* clean (100)-oriented TiN surface, MoCl5 adsorbed on a full inhibitor layer of 1,2,4-triazole (bound by triazole → C2H2N3* + ½ H2; 5.6 per nm²), 1.78 nm² periodic slab, gas held at 10 Pa: transition-state theory on r2SCAN+rVV10 (remark: not checked against measurements; with estimated vibrations) log10 of the equilibrium fractional coverage by the intact molecule at 400 °C, ignoring reactions -6.0
* amorphous oxide with a metal composition of In:Ga:Zn = 2:1:2, Zn atom (bonded to 4 O at 1.89 to 2.01 Å), no defects, quench #1: LAK on r2SCAN geometries (remark: such values missed their lab check; a learned potential made the glass) electric quadrupole interaction constant C_Q(⁶⁷Zn) 25.5 MHz
* the gas-phase ion-pair formation e⁻ + TiF4(PH3) → TiF3(PH3)⁺ + F⁻ + e⁻: B2GP-PLYP-D3(BJ)//ωB97X-D3(BJ) (remark: not checked against measurements) thermochemical reaction threshold ΔE(0 K) 9.37 eV
* β-Ga$_{2}$O$_{3}$ (space group C2/m, monoclinic), interstitial carbon atom (C$_{i}$), charge 0, at a 3-fold site of O, C1 symmetry, local vibrational mode: the highest of 2, mainly a stretch of O-C: HSE06 at r2SCAN's lattice (remark: its lab check passed, but had no case like this) harmonic vibrational frequency 1611 cm^-1
* cyclo[CH(SiI2)CHCHCHCH] adsorbed on Si-terminated ZrSi2(021) (axes c < a < b): rev-vdW-DF2 (remark: this method missed its lab check; some starts fell apart, so it may be short-lived) E$_{f}$ (vs. HI(g), SiH$_{4}$(g), CH$_{4}$(g), H$_{2}$(g)) 2.90 eV
* polar orthorhombic (Pca21) ZrO2 with Sr on 6.25% of the cation sites and compensating vacancies on 3.12% of the O sites, stress-free, one quasi-random Zr30Sr2O62 cell: DFT-HSE06 (remark: not checked against measurements) polycrystalline bulk modulus in the Hill approximation 187 GPa, Hill shear modulus, G$_{H}$ 91 GPa
* wurtzite Al0.67Sc0.33N with Ga on 16.7% of the cation sites, (0001) film at -1% biaxial strain, one quasi-random Al24Sc16Ga8N48 cell, single domain: DFT-PBEsol (remark: not checked against measurements) elastic stiffness C$_{11}$ 297 GPa, elastic stiffness C$_{12}$ 152 GPa, elastic stiffness C$_{13}$ 131 GPa, elastic stiffness C$_{33}$ 224 GPa, elastic stiffness C$_{44}$ 83 GPa
* an isolated pair of neutral P and Ag atoms, lowest electronic state found, relative to the separate atoms: scalar-relativistic CCSD(T) (remark: not checked against measurements) pair interaction energy at an interatomic distance of 0.6 Å 747.7 eV, pair interaction energy at an interatomic distance of 0.7 Å 458.0 eV, pair interaction energy at an interatomic distance of 0.8 Å 284.0 eV, pair interaction energy at an interatomic distance of 0.9 Å 171.4 eV, pair interaction energy at an interatomic distance of 1 Å 104.5 eV, pair interaction energy at an interatomic distance of 1.1 Å 64.79 eV
* transition state for gas-phase ligand exchange between SiH(CH$_{3}$)$_{3}$ and Al(CH$_{3}$)$_{3}$ to give Si(CH$_{3}$)$_{4}$ and AlH(CH$_{3}$)$_{2}$, singlet pathway: ωB97X-D3(BJ) d(Al–H) of the forming bond 1.65 Å, Mayer bond order of the forming Al-H bond 0.45
* amorphous Si3N4 with 4.3 NH2 and 4.3 NH per nm², reaction Mo(cht)(CO)3 → Mo(cht)(CO)2* + CO (Mo(cht)(CO)3 = tricarbonyl(cycloheptatriene)molybdenum), 1.16 nm² cell, gas at 10 Pa: transition-state theory on optB88-vdW//r2SCAN+rVV10 (remark: not checked against measurements; its edge-sharing tetrahedra may be unusually reactive; one patch of a glass that a learned potential made; the slab has a lower form) activation energy from the local Arrhenius slope for gaseous product desorption at 250 °C 0.14 eV, log10(k$_{des}$/s⁻¹) of the gaseous product at 250 °C 12.3
* N_O defect in a-In-Ga-O (In/Ga = 3/1), O site with Ga–O = 1.82 Å and In–O = 2.23, 2.24 Å before defect formation: DFT-HSE06 (remark: a learned potential made the glass; not checked against measurements, and a related check on crystals missed; a single hole may be bound too weakly; one site in one model) effective U parameter (correlation energy) -0.13 eV
* BH$_{3}$ over a complete fcc-hollow H adlayer on Ru(0001), molecular adsorbate, areal density 0.99 nm⁻²: RPBE (remark: not checked against measurements; a bond of the surface opens) E$_{ad}$ referenced to 0.5 B$_{2}$H$_{6}$ -0.06 eV
* 4H-SiC (space group P6$_{3}$mc, hexagonal), fluorine-on-carbon substitution (F$_{C}$), C site with quasi-cubic stacking, spin magnetic moments of 0 μB in the +3 charge state and 1 μB in the +2 charge state, with the +3 state in a metastable atomic configuration: HISS (remark: one charge is never the lowest (negative U); such values missed their lab check) E$_{em}$ for electron capture at q = +3 (vertical, if radiative) 1.67 eV, Franck-Condon photoionization energy for electron release from charge +2 2.94 eV, vertical transition energy for radiative hole capture, initial charge state +2 0.74 eV, vertical photoionization energy for hole emission from charge state +3 2.01 eV
* amorphous HfO$_{2}$ film surface with an areal OH density of 6.7/nm², reaction O-H* + InMe3 → O-InMe2* + CH4 (InMe3 = trimethylindium), cell footprint 1.19 nm²: r2SCAN+rVV10 (remark: one patch of a glass that a learned potential made) QTAIM charge of the reacting H atom at the transition state 0.47 e, QTAIM charge of the reacting In atom at the transition state 1.39 e, QTAIM charge of the reacting C atom at the transition state -0.43 e
* clean (111) surface of copper, F atom (bonded to 3 Cu of the surface) of adsorbed atomic F, at a coverage of 1.14/nm²: PBEsol ΔSCF on r2SCAN+rVV10 geometries (remark: its lab check passed, but had no case like this) F 1s BE (vs. E$_{F}$, one-point calibration to experiment) 683.15 eV
* low-density amorphous structure of InGaZnO$_{4}$ at 5.24 grams per cubic centimetre, Ga atom (bonded to 5 O; 3.62 Å from the defect) at an O vacancy holding one H (charge -1; as H on metal; the missing O was bonded to 1 Ga and 2 Zn; nearest metals Zn at 1.6 Å, Ga at 1.7 Å, Zn at 2.1 Å, Zn at 2.8 Å and Zn at 3.7 Å): HSE06 on r2SCAN geometries (remark: such values missed their lab check; a learned potential made the glass; it may ionize in a larger cell; metals trap two of the electrons, and in HSE06 such forms are almost never as stable as charge +1) C_Q(⁷¹Ga) -10.6 MHz
* asymmetric 43.2° grain boundary (5 -8 4)/(-10 -2 1) (Σ35) in bcc Mo: PBEsol + Landauer transport (remark: the same calculation in r2SCAN missed its lab check; may not be converged) specific resistance 0.908 fΩ m², average reflection probability R for electrons incident from the (5 $\bar{8}$ 4) grain 52.8 %, average reflection probability R for electrons incident from the ($\bar{1}$0 $\bar{2}$ 1) grain 53.8 %, Landauer G/A 0.5867 ×10¹⁵ S/m²
* amorphous SiO$_{2}$ film surface with an areal OH density of 4.1/nm², reaction [C4H10O2Si]H* + HfCl4 → [C4H10O2Si]HfCl3* + HCl at a full inhibitor layer of butyltrihydroxysilane (bound by Si(nBu)(OH)3 + H* → SiC4H11O2* + H2O; 2.8 per nm²), 1.45 nm² periodic slab, gas held at 10 Pa: transition-state theory on ωB97M-V//r2SCAN+rVV10 (remark: not checked against measurements; one patch of a glass that a learned potential made; the slab has a lower form; with estimated vibrations) log10 of the net rate per site in s⁻¹ at 150 °C, for this reaction in the absence of competing ones 2.0, log10 of the net rate per site in s⁻¹ at 250 °C, for this reaction in the absence of competing ones 3.8, log10 of the net rate per site in s⁻¹ at 350 °C, for this reaction in the absence of competing ones 4.1
* amorphous In-Ga-Zn oxide (In:Ga:Zn = 3:1:1), O atom (of a hydroxyl; neighbours Ga at 1.88 Å (which has 4 O), In at 2.36 Å (5 O); H at 0.993 Å; 0.99 Å from the defect) at an O vacancy holding two H (charge +2; as one H on metal and a hydroxyl; the missing O was bonded to 3 In and 1 Ga; nearest metals Ga at 1.7 Å, In at 2.3 Å, In at 2.6 Å, In at 2.9 Å and In at 3.3 Å): DFT-r2SCAN (remark: such values missed their lab check; a learned potential made the glass) nuclear quadrupole coupling constant C_Q of ¹⁷O 6.08 MHz, electric-field-gradient (EFG) asymmetry η 0.40
* hydroxylated α-Al$_{2}$O$_{3}$(0001) with a bridging OH density of 15.3 nm⁻², band of the O-H stretch of OH bonded to two Al (5 modes per cell) at the reacting site after the step O-H* + HfI4 → O-HfI3* + HI, cell covering 1.4 square nanometres: DFT-PBEsol (remark: such values missed their lab check in r2SCAN+rVV10; the product may have lower forms) intensity-weighted mean harmonic frequency 3607 cm^-1
* wurtzite AlN with B on 4.17% of the cation sites, (0001) film at +2% biaxial strain, one quasi-random Al46B2N48 cell, uniform polarization reversal through the layered hexagonal structure: DFT-PBEsol (remark: the same calculation in r2SCAN+rVV10 missed its lab check; real films switch at far lower fields) E$_{c}$ (intrinsic, max. path slope, forward) 27.3 MV/cm, intrinsic E$_{c}$ from the steepest slope of the path (backward) 27.1 MV/cm
* gas-phase dissociation GeMeCl → GeMe + Cl: B2GP-PLYP-D3(BJ)//ωB97X-D3(BJ) (remark: not checked against measurements) dissociation energy at 0 K 4.14 eV
* amorphous Hf2Si2O5N2, reaction Hf-N + NH3 → Hf-NH2 + H-N of one molecule with one Hf-N bond, at one 2 Å bond picked as typical, with the attacked Hf bonded to 5 O and 1 N, and the leaving N to 2 Si and 1 Hf at angles of 100° and 139° to the bond: r2SCAN+rVV10 (remark: this method missed its lab check on reaction energies; a learned potential made the glass; other bonds change too; the search is unsure in glasses with a metal; the attacked bond doesn't fully break) reaction free energy (25 °C, 1 bar of each gas) 0.88 eV, reaction free energy (400 °C, 1 bar of each gas) 1.57 eV, reaction free energy (900 °C, 1 bar of each gas) 2.44 eV
* H$_{3}$O⁺-promoted hydrolysis of the Si–N bond of the Si3N4 model cluster Si(NH$_{2}$)$_{3}$-NH$_{2}$ in water, associative pathway, 3 additional explicit waters, etchant concentration 1 mol/L: ωB97M-V/SMD//B3LYP-D4 (remark: this method missed its lab check; ωB97M-V's Si-N barriers are far below those from measured etch rates) Gibbs energy of activation at 25 °C taken as the largest increase from the reactants or any preceding minimum 38.9 kJ/mol, per-bond log10 TST rate (rate in s⁻¹) for 1 M etchant at T = 25 °C 6.0
* reaction LuBr$_{2}$(g) + e⁻ → LuBr⁺(g) + Br⁻(g) + e⁻: CCSD(T)//ωB97X-D3(BJ) (remark: not checked against measurements) thermochemical reaction threshold ΔE(0 K) 7.55 eV
* free-standing (101) slab of tetragonal (P42/nmc) Hf$_{0.5}$Zr$_{0.5}$O$_{2}$ with 2 cation layers, pristine surface, alternating planes of hafnium and zirconium, indexed using lattice parameters 3.6, 3.6 and 5.2 Å: r2SCAN+rVV10 (remark: not checked against measurements; the k-mesh can miss a band edge) ionization energy of the surface with the higher vacuum level 7.17 eV, lower of the two faces' vacuum levels minus the valence band edge energy 7.13 eV, electron affinity of the surface with the higher vacuum level 2.70 eV, E$_{EA}$ on the low-vacuum-level side of the slab 2.66 eV, computed bandgap (counting any surface states) 4.48 eV
* Re_Mo defect in a free-standing 2H-MoSe$_{2}$ monolayer: DFT-HSE06 (remark: a hybrid suits the metal reservoir poorly; not checked against measurements) formation energy of the neutral defect relative to bulk hcp Re and bulk bcc Mo 1.76 eV
* a-SiCN:H with 39 at.% H (modeled as Si$_{36}$N$_{22}$C$_{28}$H$_{54}$), one NO molecule, at the minimum-energy site of one simulation cell, centre 2.64 Å from the closest atom of the guest-free glass, closest contact N···H = 2.39 Å: rev-vdW-DF2 on r2SCAN+rVV10 geometries (remark: not checked against measurements; the glass is a bond-switching model; the search can miss sites where the gas takes an electron or reacts) incorporation energy relative to the isolated gas species (negative if bound) -0.31 eV
* wurtzite GaN with 8.33% Zn and 8.33% Si on the cation sublattice, (0001) film, equibiaxial strain -2%, one SQS realization, cell contents Ga$_{40}$Zn$_{4}$Si$_{4}$N$_{48}$: DFT (LDA) (remark: not checked against measurements) electromechanical coupling factor kt² 0.7 %
* the gas-phase dissociative ionization e⁻ + TeI → Te + I⁺ + 2 e⁻: PBE0-D3(BJ)//ωB97X-D3(BJ) (remark: not checked against measurements) thermochemical reaction threshold ΔE(0 K) 12.29 eV
* strained Si$_{0.5}$Ge$_{0.5}$(001)-(2×1):Cl, lattice-matched in plane to Si (strain −2.0%), reaction H2(g) + Cl* → H* + HCl(g) (exchange with a surface group; the two bonds swap partners) at a surface Si atom, cell cross-section 2.36 nm² parallel to the surface: HSE06-D3(BJ)//r2SCAN+rVV10 (remark: not checked against measurements; one random arrangement of the alloy) E$_{ads}$ before reaction (negative = bound) -0.05 eV, reaction energy ΔE, separated reactants → separated products 0.74 eV, reaction energy from separated reactants to adsorbed products, before desorption 0.53 eV, energy cost of desorbing the gaseous product from the surface 0.22 eV
* NiSi2 (space group Fm-3m), randomly placed interstitial O atoms, 2.9 per 100 lattice sites, atoms at rest, averaged over directions: PBEsol + Kubo-Greenwood (remark: not checked against measurements) ρ$_{0}$ 60.8 μΩ-cm, concentration-normalised residual resistivity of the defects 21 μΩ cm per % of sites